First-principles data

LiLa$_{3}$HfTiO$_{9}$ (P1), ($\bar{1}$13) facet by DFT-r2SCAN -> surface energy 1.2 J/m2
ErZrSbO5 (P21/c, No. 14) by DFT-r2SCAN (remark: 4f moments left out) -> net moment 0.0 μB/atom
La4NiHfTiN7 (P42mc) by DFT-PBEsol -> bulk modulus 135 GPa
MnCrNbO$_{6}$ (P4$_{2}$nm) by r2SCAN+U -> density 5.29 g/cm³, energy above competing phases 10 meV/atom
Ge$_{5}$Si$_{3}$O$_{16}$ (C2) by G0W0 with spin-orbit coupling -> calculated band gap 7.7 eV
V$_{6}$ZnIn (P4/mmm), (113) facet by DFT-r2SCAN -> work function 4.1 eV
V$_{2}$MoSe$_{6}$ (P6$_{3}$/mmc) by r2SCAN+rVV10 -> energy of formation -0.8 eV/atom
InPaO$_{4}$ (C2/c) by DFT-r2SCAN -> calculated band gap 3.2 eV
Ti$_{5}$Ge (P2$_{1}$/m) by DFT-r2SCAN -> energy of formation -0.3 eV/atom
Mg$_{2}$Ga$_{2}$O$_{5}$ (P$\bar{3}$m1) by DFT-r2SCAN -> density 4.59 g/cm³, energy above competing phases 93 meV/atom, cohesive energy 5.02 eV/atom
Ca3RuInP4 (Cmc21) by DFT-r2SCAN -> energy of formation -1.0 eV/atom
Nb$_{12}$Mn$_{3}$Ru (Pm$\bar{3}$m) by DFT-r2SCAN -> shear modulus 67 GPa, Young's modulus 175 GPa
Mn$_{2}$Sc$_{2}$O$_{7}$ (Fd$\bar{3}$m) by DFT-r2SCAN -> largest atomic moment 2.54 μB, magnetisation 0.64 T, lead of parallel spins over the best other order 1 meV per magnetic atom
Ba$_{3}$IrO$_{5}$ (Pnnm) by DFT-r2SCAN -> largest atomic moment 0.44 μB, magnetisation 0.08 T, size of the spin polarisation at Fermi level 72 %, lead of parallel spins over the best other order 5 meV per magnetic atom
AgNiFeHfO$_{5}$ (Pmn2$_{1}$) by r2SCAN+U -> largest atomic moment 3.74 μB, magnetisation 0.00 T, lead of parallel spins over the best other order -148.2 meV per magnetic atom
Re$_{2}$RuZn$_{2}$P$_{3}$ (Pnma) by r2SCAN+rVV10 -> density 10.63 g/cm³, energy above competing phases 77 meV/atom, cohesive energy 4.91 eV/atom, states at Fermi level 0.43 per eV per atom